Computed values

With r2SCAN+rVV10, we obtain for an m-HfO2 (001) slab in vacuum (P21/c, 6 cation layers) (with 1 HF taken up on each face per 26 Å² cell) (remark: not checked against measurements; sensitive to the arrangement of H) an absolute vacuum-level difference between the two surfaces of 0.00 eV and an ionization potential change ΔI compared with the bare slab (bulk valence band top to vacuum level, both faces averaged) of 0.09 eV.